Simulation summary

| compound | space group | system | functional | remark | result |
|---|---|---|---|---|---|
| TiTaNbRu3 | P4mm | Zr on the Ta site (Zr(Ta)), 1 out of 4 | optB86b-vdW | - | density of states within about 0.4 eV of the Fermi level 0.821 states/eV per atom |
| SnAgAuInBi | P3m1 | - | AM05 | - | density of states within about 0.4 eV of the Fermi level 0.403 states/eV per atom |
| InGeGaTe3 | P3m1 | neutral missing Te atom (v(Te)) (next to 3 Ga and 3 Ge), 24-atom host supercell | DFT (LDA) | - | density of states within about 0.4 eV of the Fermi level 0.400 states/eV per atom |
| inverse Heusler Fe2NiGa | - | neutral Ga on the Ni site (Ga(Ni)), 32-atom host supercell | rev-vdW-DF2 | - | density of states within about 0.4 eV of the Fermi level 0.708 states/eV per atom; spin polarisation near the Fermi level -28.40 %; net spin moment of the cell 36.88 μB; largest spin moment on one atom 2.556 μB |
| CaRuGa2 | R-3m | neutral missing Ru atom (v(Ru)), 32-atom host supercell | DFT-HSE06 | - | density of states within about 0.4 eV of the Fermi level 0.369 states/eV per atom |
| LaRuSi2 | P2_1/m | Au on the Ru site (Au(Ru)), 1 out of 8 | r²SCAN+SOC | - | density of states within about 0.4 eV of the Fermi level 0.375 states/eV per atom |
| TiPt8 | I4/mmm | Ge on the Pt site (Ge(Pt)) (next to 11 Pt and 1 Ti), x_Ge = 6.25% | DFT-PBEsol | - | density of states within about 0.4 eV of the Fermi level 0.695 states/eV per atom |
| V4Nb2MoWTe16 | Amm2 | - | DFT-HSE06 | doubtful: the cells may be in different spin or electronic states, so their differences needn't come from the stated change | density of states within about 0.4 eV of the Fermi level 0.289 states/eV per atom; spin polarisation near the Fermi level 23.46 %; largest spin moment on one atom 1.678 μB |
| TiWMoAl9 | Fmm2 | Si on the Al site (Si(Al)) (next to 8 Al, 1 Mo, 1 Ti and 2 W), 1 out of 27 | DFT-r2SCAN | - | density of states within about 0.4 eV of the Fermi level 0.349 states/eV per atom |
| La2Ni4GeP3 | P4mm | - | DFT-PBEsol | - | density of states within about 0.4 eV of the Fermi level 0.536 states/eV per atom |
| CaMgGa2 | P4/mmm | Al substituting for Mg, 1 in 8 | DFT-HSE06 | - | density of states within about 0.4 eV of the Fermi level 0.294 states/eV per atom |
| Ba2CdReO6 | Fm-3m | - | r²SCAN+D3(BJ)-ATM | - | density of states within about 0.4 eV of the Fermi level 0.355 states/eV per atom; spin polarisation near the Fermi level 92.23 %; largest spin moment on one atom 0.553 μB |
| ordered TaMoSe3.5Te0.5 | Pm | neutral Mo on the Ta site (Mo(Ta)) (next to 4 Se and 2 Te), 24-atom host supercell | r²SCAN+D3(BJ) | - | density of states within about 0.4 eV of the Fermi level 0.480 states/eV per atom |
| TiTaCo2Al4 | Pmm2 | Nb substituting for Ta, 1 in 4 | HISS+SOC | - | density of states within about 0.4 eV of the Fermi level 0.226 states/eV per atom |
| Ba2AuTe2F2 | P-4m2 | neutral missing Ba atom (v(Ba)), 28-atom host supercell | HSE12 | - | density of states within about 0.4 eV of the Fermi level 0.374 states/eV per atom |
| Sc2ZrN3 | P-3m1 | Mo substituting for Zr, 1 in 4 | r²SCAN+SOC | - | density of states within about 0.4 eV of the Fermi level 0.216 states/eV per atom |
| Ti2N | P-3m1 | C on the N site (C(N)), 1 out of 9 | DFT-PBEsol | - | density of states within about 0.4 eV of the Fermi level 0.825 states/eV per atom |
| ordered Ba0.5Sr0.5Al2Ge2 | Cmmm | - | SOGGA11 | - | density of states within about 0.4 eV of the Fermi level 0.229 states/eV per atom; energy of mixing from BaAl2Ge2 and SrAl2Ge2 in the I4/mmm structure 0.276 meV/atom |
| BaAgIn6 | P4/mmm | - | DFT-HSE06 | - | density of states within about 0.4 eV of the Fermi level 0.292 states/eV per atom |
| AgZn2GaO4 | I-42m | neutral Ga on the Ag site (Ga(Ag)), 32-atom host supercell | DFT-PBEsol | - | density of states within about 0.4 eV of the Fermi level 0.060 states/eV per atom |
| Pd2NiTe4 | C2/m | Fe on the Pd site (Fe(Pd)), 1 out of 8 | DFT-PBEsol | - | density of states within about 0.4 eV of the Fermi level 0.608 states/eV per atom |
| Mo3ReS4Se4 | Pmm2 | neutral Se on the Mo site (Se(Mo)) (site 3 of 3), 24-atom host supercell | DFT (LDA) | - | density of states within about 0.4 eV of the Fermi level 0.393 states/eV per atom |
| A15 Nb3Ga | - | - | DFT-PBEsol | - | density of states within about 0.4 eV of the Fermi level 1.269 states/eV per atom |
| CaCr2B6 | Immm | neutral N interstitial defect (N(i)), 27-atom host supercell | DFT-r2SCAN | - | density of states within about 0.4 eV of the Fermi level 0.407 states/eV per atom |